First-principles data

formula; symmetry; case; theory; remark; γ_surf [J/m2]
tetragonal Mg2ZrIn3(001); #123; -; DFT (r2SCAN); -; 0.7
Ti6InBi; Pm-3; (210) surface; DFT (r2SCAN); -; 1.6
triclinic K2Zn(NH2)4(001); #2; -; r2SCAN+rVV10; -; 0.2
Nd2Ta3Si4; P21/c; (100) surface; DFT (r2SCAN); -; 1.4
tetragonal Sc3AuO(110); #140; -; r2SCAN+rVV10; -; 1.8
tetragonal HfZrTi2P2(110); #107; -; DFT (r2SCAN); -; 2.0
inverse spinel MgGa2O4(001); #91; -; DFT (r2SCAN); -; 1.4
rhombohedral Hf2AuAl3(0001); #166; -; r2SCAN+rVV10; -; 2.1
wadsleyite (Mg2SiO4); -; (001) facet; DFT (r2SCAN); may be polar; 2.2
trigonal CaCdSeS(10-13); #156; -; r2SCAN+rVV10; -; 0.6
InSb3Se6; R3m; (10-17) surface; r2SCAN+rVV10; -; 0.4
tetragonal KCuZnTe2(101); #119; -; r2SCAN+rVV10; may be polar; 0.4
monoclinic La5N4Cl(001); #12; -; r2SCAN+rVV10; -; 0.7
hexagonal TiCrC2(10-12); #194; no spin; DFT-PBEsol; -; 2.6
tetragonal NbAs(001); #109; -; r2SCAN+rVV10; -; 2.4
orthorhombic antiperovskite Ba3GeO(100); -; -; DFT (r2SCAN); -; 0.5
orthorhombic LiZn3Ga(150); #63; -; DFT (r2SCAN); -; 0.8
orthorhombic YCuSi2(150); #63; -; DFT (r2SCAN); -; 1.1
orthorhombic RhBr3(001); #62; -; r2SCAN+U+rVV10; -; 0.1
monoclinic Li2ZnF4(100); #12; -; DFT (r2SCAN); -; 0.3
rhombohedral ZnScGaO4(10-14); #160; -; r2SCAN+rVV10; may be polar; 1.7
KAu3In4; P4/mmm; (101) surface; r2SCAN+rVV10; -; 0.7
tetragonal SrNdGaO4(110); #107; -; DFT (r2SCAN); -; 1.2
monoclinic KVO2(TeO4)·H2O(010); #14; -; DFT (r2SCAN); -; 0.3